First-principles data

crystal, space group, case, theory, result
orthorhombic Na₂GeCl₄, Cmmm, -, GGA-PBEsol, shear modulus (Hill average) 10.04 GPa; Young's modulus (Hill average) 25.18 GPa; highest zone-centre vibration of the computed cell 223.4 cm⁻¹; Poisson's ratio (Hill average) 0.253; longitudinal speed of sound in a polycrystal 3.518 km/s; transverse speed of sound in a polycrystal 2.022 km/s
tetragonal silver cadmium tin selenide (Ag₂CdSnSe₄), I-42m, -, GGA-PBEsol, shear modulus (Hill average) 13.52 GPa; Young's modulus (Hill average) 37.42 GPa; elastic constant C11 63.28 GPa; elastic constant C12 48.66 GPa; elastic constant C13 48.21 GPa; elastic constant C33 65.08 GPa
cubic CsNa₂Bi intermetallic, Fm-3m, -, GGA-PBEsol, shear modulus (Hill average) 8.41 GPa; Young's modulus (Hill average) 21.60 GPa; elastic constant C11 33.43 GPa; elastic constant C12 8.34 GPa; elastic constant C44 6.40 GPa; longitudinal speed of sound in a polycrystal 2.410 km/s
RbZnP, P63/mmc, -, MACE-MPA-0 (machine-learned potential), shear modulus (Hill average) 21.93 GPa; Young's modulus (Hill average) 54.10 GPa; elastic constant C11 95.59 GPa; elastic constant C12 36.69 GPa; elastic constant C13 9.02 GPa; elastic constant C33 41.27 GPa
Mo2Co3Ni, P-6m2, -, PET-OMat-S (machine-learned potential), shear modulus (Hill average) 61.14 GPa; Young's modulus (Hill average) 166.6 GPa; elastic constant C11 263.4 GPa; elastic constant C12 190.9 GPa; elastic constant C13 141.9 GPa; elastic constant C33 347.7 GPa
rhombohedral Ba₂Mg₃In intermetallic, R-3m, -, SevenNet-0 (machine-learned potential), shear modulus (Hill average) 11.26 GPa; Young's modulus (Hill average) 29.14 GPa; elastic constant C11 40.63 GPa; elastic constant C12 17.20 GPa; elastic constant C13 15.78 GPa; elastic constant C33 34.00 GPa
hexagonal zirconium titanium nitride (Zr₂TiN), P6₃/mmc, -, PET-OMAD-S (machine-learned potential), shear modulus (Hill average) 63.63 GPa; Young's modulus (Hill average) 163.2 GPa; elastic constant C11 239.8 GPa; elastic constant C12 91.03 GPa; elastic constant C13 62.29 GPa; elastic constant C33 220.4 GPa
α-cadmium sulphate, -, 4 GPa, r²SCAN, shear modulus (Hill average) 34.18 GPa; Young's modulus (Hill average) 92.07 GPa; Poisson's ratio (Hill average) 0.347; longitudinal speed of sound in a polycrystal 5.425 km/s; transverse speed of sound in a polycrystal 2.628 km/s
hexagonal yttrium copper germanide (YCuGe), P6₃mc, -, MACE-MPA-0 (machine-learned potential), shear modulus (Hill average) 44.12 GPa; Young's modulus (Hill average) 111.8 GPa; elastic constant C11 179.0 GPa; elastic constant C12 54.24 GPa; elastic constant C13 66.26 GPa; elastic constant C33 71.35 GPa
tetragonal Al₆P₂As₃Sb, P-4m2, -, GGA-PBEsol, shear modulus (Hill average) 38.82 GPa; Young's modulus (Hill average) 98.91 GPa; elastic constant C11 133.4 GPa; elastic constant C12 31.17 GPa; elastic constant C13 55.27 GPa
orthorhombic CrAg₅ intermetallic, Cmmm, -, PET-OMat-S (machine-learned potential), shear modulus (Hill average) 26.20 GPa; Young's modulus (Hill average) 70.79 GPa; Poisson's ratio (Hill average) 0.351; longitudinal speed of sound in a polycrystal 3.503 km/s; transverse speed of sound in a polycrystal 1.678 km/s; elastic Debye temperature 216.0 K
orthorhombic ScPdCu₂Ni₂ intermetallic, Imm2, -, PET-OMat-S (machine-learned potential), shear modulus (Hill average) 64.83 GPa; Young's modulus (Hill average) 169.7 GPa; highest zone-centre vibration of the computed cell 353.4 cm⁻¹; energy of mixing from ScPdNi4 and ScPdCu4 in the F-43m structure -12.99 meV/atom; Poisson's ratio (Hill average) 0.309; longitudinal speed of sound in a polycrystal 5.335 km/s
Mo3Ni, Pm-3n, -, PET-OMat-S (machine-learned potential), shear modulus (Hill average) 84.99 GPa; Young's modulus (Hill average) 227.8 GPa; elastic constant C11 395.5 GPa; elastic constant C12 159.4 GPa; elastic constant C44 68.05 GPa; Poisson's ratio (Hill average) 0.341
tetragonal magnesium cadmium tungsten nitride (MgCd₂WN₄), I-42m, -, PET-MAD-S 1.6 (machine-learned potential), shear modulus (Hill average) 47.59 GPa; Young's modulus (Hill average) 126.1 GPa; elastic constant C11 159.8 GPa; elastic constant C12 94.85 GPa; elastic constant C13 100.7 GPa; elastic constant C33 171.8 GPa
triclinic Hg₂I₄BrCl, P1, -, PET-MAD-S 1.6+D3(BJ) (machine-learned potential), shear modulus (Hill average) 4.55 GPa; Young's modulus (Hill average) 11.84 GPa; highest zone-centre vibration of the computed cell 308.1 cm⁻¹; energy of mixing from HgI2Cl and HgI2Br in the P1 structure 0.411 meV/atom; Poisson's ratio (Hill average) 0.301
trigonal sodium calcium lutetium fluoride (NaCaLuF₆), P3, -, SevenNet-0 (machine-learned potential), shear modulus (Hill average) 43.51 GPa; Young's modulus (Hill average) 111.1 GPa; elastic constant C11 139.0 GPa; elastic constant C12 53.43 GPa; elastic constant C13 55.53 GPa; elastic constant C33 141.7 GPa